DFT results

compound	symmetry	functional	result
BaCu2Zn3	Cmcm, No. 63	r²SCAN	resistivity times mean free path along worst axis 19.0 ×10⁻¹⁶ Ω m²
Al2PtSc8	Immm, No. 71	r²SCAN	field gradient Vzz (Al) -1.28 ×10²¹ V/m²; field gradient's asymmetry (Al) 0.52; quadrupole coupling size (Al) 4.55 MHz; highest NQR line (Al) 1.30 MHz
ordered Cd0.5Zn0.5S	Pmn21, No. 31	r²SCAN	electron density of states mass 0.18 m_e; effective density of conduction states at 300 K 2e+18 per cm³; distance to the next conduction band 1.05 eV; hole mass 0.83 m_e; hole density of states mass 1.1 m_e; effective density of valence states at 300 K 2.9e+19 per cm³
LiYW2O8	P2/c	r²SCAN	energy of formation -2.75 eV per atom
BCa3O3Sb	P63/mmc, No. 194	r²SCAN	distance to the next valence band 0.00 eV
C4H8CuN4O8	C2/c, No. 15	r2SCAN+rVV10	electrons per atom (filled shells, N 2p) 2.5; band centre from the valence band top (filled shells, N 2p) -6.33 eV; electrons per atom (filled shells, H 1s) 0.5; band centre from the valence band top (filled shells, H 1s) -6.91 eV
B3W2	Imm2, No. 44	r²SCAN	states at Fermi level with spin-orbit coupling 0.25 per eV per atom; cohesive energy with spin-orbit coupling 7.03 eV/atom
CdCu2MnS4	I-42m, No. 121	r²SCAN	interband ε2 (3 eV) 4.5; interband ε2 (5 eV) 3.0